DFT results

Au2 Ru1 Y3 in P4/mmm / DFT (r2SCAN) / ε″ (interband, 3 eV): 6.9 / ε″ (interband, 5 eV): 9.0
Ni1 Sb1 Y1 in P63/mmc / DFT (r2SCAN) / ratio of absorption cross-section to particle volume for a small sphere suspended in water at wavelengths of 400 to 700 nm: 18 μm²/μm³ / ratio of absorption cross-section to particle volume for a small sphere suspended in water at wavelengths of 700 to 1350 nm: 6.0 μm²/μm³
C2 In1 N1 Nb4 in P-6m2 / DFT (r2SCAN) / modulus of elasticity in shear: 125 GPa / tensile modulus: 312 GPa / transverse contraction ratio: 0.25 / calculated density: 8.04 g/cm3 / hydrostatic bulk modulus: 210 GPa / Ranganathan–Ostoja-Starzewski anisotropy index: 0.05
Al3 Ta3 Ti2 in Pmmm / DFT (r2SCAN) / hyperbolic spectral bandwidth Δ(ħω): 0.00 eV / absorptive part ε_2 of the interband dielectric function averaged from 800 to 2500 nm: 48